Calculated properties

AsH3 adsorbed on bare Pd(111) (coverage 0.95 per nm², intact) was studied in rev-vdW-DF2 (remark: at best metastable, as a reacted form is lower in r2SCAN+rVV10), where its length of the shortest adsorbate-to-surface As-Pd bond equals 2.59 Å.

Within rev-vdW-DF2, Al(N(CH3)2)F2* on D0₂₃-ZrAl3(110) (Al-terminated) is found to have a change in zero-point energy upon adsorption of 0.02 eV, a net atoms-in-molecules (AIM) charge of the adsorbate of -1.08 e, an adsorption-induced work function shift Δφ for a surface area of 1.47 nm² per adsorbate of 0.04 eV and a highest harmonic wavenumber of the adsorbate of 2996 cm-1.

Within TASK on r2SCAN+rVV10 geometries, 2H-MoS2 (P63/mmc) substitutionally doped with tellurium to 3.7×10²⁰ cm⁻³ (1% of the sulfur sites) (bulk layered crystal, periodic array of neutral dopants, at the undoped r2SCAN+rVV10 lattice, no spin-orbit coupling) (remark: not checked against measurements) is found to have a VBM shift upon doping, with host-core alignment of 0.004 eV, an unfolded weight at the valence band edge Ev of 100 %, a Te contribution to the valence band maximum of 0.3 %, a CBM energy of the doped crystal relative to the pristine CBM, after alignment at the host cores of -0.015 eV, a conduction-band-edge spectral weight after doping of 98 % and a tellurium character of the conduction band edge of 0.8 %.

the dissociation of CH3F* into CH3* and F* on the Si-terminated HfSi(210) surface (lattice parameters b < c < a) was studied in optB88-vdW//rev-vdW-DF2 (remark: the same calculation in rev-vdW-DF2 missed its lab check; a structure isn't fully relaxed), where its activation barrier relative to the adsorbed reactant equals 0.50 eV and its transition-state energy referenced to the vapor-phase reactant equals -0.16 eV.

Within HISS, C on Si's site next to Ge on Si's site in α-quartz SiO2 (P3221) (net spin 1 μB at charge +1 and 0 μB at charge 0) (remark: one vibration describes it poorly; the carrier changes its orbital on the way; from an extrapolated curve; such barriers missed their lab check, and real ones can be far lower) is found to have a classical hole capture barrier at charge 0 from the configuration coordinate diagram of 0.38 eV and a Marcus-theory energy barrier to hole capture, initial charge 0 of 0.19 eV.

Within PBEsol + Landauer transport, Mn at the Σ3 (111)[1-10] symmetric tilt grain boundary (coherent twin) in fcc Ir (substituting for Ir, 5.21 solute atoms per nm²) (remark: the same calculation in r2SCAN missed its lab check on pure metals' clean boundaries; what a magnetic solute adds depends strongly on the functional; may not be converged) is found to have a specific resistance of the spin-up channel of 0.441 fΩ m² and a spin-resolved specific resistance (spin down) of 0.857 fΩ m².

the protolysis reaction Co(CH2CHCH2)(CO)3(g) + (CH3)3CNH2(g) → Co((CH3)3CNH)(CO)3(g) + CH3CHCH2(g) was studied in PBE0-D3(BJ)//ωB97X-D3(BJ) (remark: the same calculation in ωB97M-V missed its lab check on activation energies), where its activation enthalpy ΔH‡ at 298 K for the triplet pathway from isolated reactants equals 123.8 kJ mol⁻¹.

Within DFT-r2SCAN, Nb diffusion by exchange with a vacancy in RhSi (rhodium silicide) (No. 62) (on Rh's site, paired with a vacancy of Rh, axes b < a < c) is found to have a Bader charge on Nb in the most stable configuration of 1.12 e, a magnetic moment of Nb in the lowest-energy state of 0 μB, a ground-state relaxation volume of 2.3 Å³, a shortest Nb–Si interatomic distance in the most stable configuration of 2.50 Å and a shortest Nb–Rh interatomic distance in the most stable configuration of 2.68 Å.

Within LAK on r2SCAN geometries, a Ga atom (bonded to 5 O; 3.87 Å from the defect) at interstitial H (charge -1; as a hydroxyl; nearest metals Zn at 2.4 Å, Zn at 2.4 Å, Ga at 2.8 Å, In at 2.9 Å and Ga at 3.0 Å) in amorphous multicomponent oxide with In, Ga and Zn cations in a mole ratio of 2:1:1 (remark: such values missed their lab check; a learned potential made the glass; it may ionize in a larger cell; metals trap two of the electrons, and in HSE06 such forms are almost never as stable as charge +1) is found to have a ⁷¹Ga QCC (C_Q) of 22.4 MHz.

Within r2SCAN ΔSCF on r2SCAN+rVV10 geometries, a surface Hf atom (bonded to 6 O, and to F of the adsorbate; 3.7 Å below the adsorbate-free surface's top heavy atom) beside intact adsorbed MoF6 on amorphous HfO2 with 6.7 F atoms/nm² (coverage 0.84 per nm²) (remark: its lab check passed, but had no case like this; one small patch, and a learned potential made the glass; the surface is metastable, as it has a lower form; its calibration, in a metal, may not carry over; a bond of the surface opens; less sure for a transition metal in a compound) is found to have a Hf 4f7/2 core-level binding energy (CLBE, from the surface's pre-adsorption vacuum level, aligned to one measured peak) of 22.18 eV.

Within ωB97X-D3(BJ), the transition state for conversion of SiClI2CH3 and HI into SiClI3 and CH4 by homogeneous vapor-phase protonolysis (singlet path) is found to have an imaginary frequency ν‡ (absolute value) of 548 cm-1, an internuclear distance R(Si–H) of the additional bond between the two reactant fragments of 1.80 Å, a Mayer bond order (MBO) of the additional Si–H bond linking the reactants of 0.19 and a net Hirshfeld charge on the first reactant moiety of 0.23 e.

Within DFT-PBEsol, the band of the bend of SiH bonded to three Si (10 modes per cell) at the reacting site before the step Si-H* + Hf(MeCp)2Me(OMe) → Si-Hf(MeCp)2(OMe)* + CH4 on H-passivated Si(100)-2×1 surface made up of H–Si–Si–H dimers (1.2 nm² cell) (remark: not checked against measurements) is found to have an IIR per cell (E ⊥ surface) of 0.7 km/mol.